{"formula": "IrRhIn₂", "sg": "P4/mmm", "case": "neutral rhodium vacancy (V_Rh), periodic cell with 32 atoms", "xc": "hybrid DFT (HSE06)", "density of states within about 0.4 eV of the Fermi level [states/eV per atom]": 0.298}
{"formula": "Zn₂Pt₁₆Si₉", "sg": "P1", "case": "dopants far apart", "xc": "DFT (PBEsol)", "density of states within about 0.4 eV of the Fermi level [states/eV per atom]": 0.253}
{"formula": "CoRuPt2Ni6Al6", "sg": "Imm2", "xc": "vdW-DF2", "density of states within about 0.4 eV of the Fermi level [states/eV per atom]": 0.622}
{"formula": "purple plague (AuAl2)", "sg": "Fm-3m", "case": "Sb substituting for Al, 1 in 16", "xc": "DFT (PBEsol)", "density of states within about 0.4 eV of the Fermi level [states/eV per atom]": 0.268}
{"formula": "Ta₂NbW₃C₆", "sg": "Cm", "case": "substitutional hafnium impurity at the tungsten site (Hf_W) (site 2 of 3), 1 out of 6", "xc": "DFT (PBEsol)", "density of states within about 0.4 eV of the Fermi level [states/eV per atom]": 0.548}
{"formula": "BaLa₂Se₃", "sg": "P-3m1", "xc": "MS-PBEl", "density of states within about 0.4 eV of the Fermi level [states/eV per atom]": 0.448}
{"formula": "Y₆CoCu₅", "sg": "Immm", "xc": "DFT (r2SCAN)", "density of states within about 0.4 eV of the Fermi level [states/eV per atom]": 0.662}
{"formula": "Nb2Ru3Ni3Al4", "sg": "P1", "xc": "DFT (r2SCAN)", "density of states within about 0.4 eV of the Fermi level [states/eV per atom]": 0.510}
{"formula": "Hf₆MnSn₂", "sg": "P-62m", "case": "neutral hafnium vacancy (V_Hf) (13-fold site), periodic cell with 27 atoms", "xc": "hybrid DFT (HSE06)", "density of states within about 0.4 eV of the Fermi level [states/eV per atom]": 0.581}
{"formula": "Mg2AuGa2", "sg": "C2/m", "case": "Li substituting for Au, 1 in 6", "xc": "hybrid DFT (HSE06)", "density of states within about 0.4 eV of the Fermi level [states/eV per atom]": 0.257}
{"formula": "Ta₂Mo₃", "sg": "P4/mmm", "case": "substitutional niobium impurity at the molybdenum site (Nb_Mo) (site 2 of 4), 8.33% Nb doping", "xc": "DFT (LDA)", "density of states within about 0.4 eV of the Fermi level [states/eV per atom]": 0.684}
{"formula": "Mo₃S₃Br", "sg": "R-3", "case": "neutral molybdenum vacancy (V_Mo), periodic cell with 28 atoms", "xc": "DFT (r2SCAN)", "density of states within about 0.4 eV of the Fermi level [states/eV per atom]": 0.405}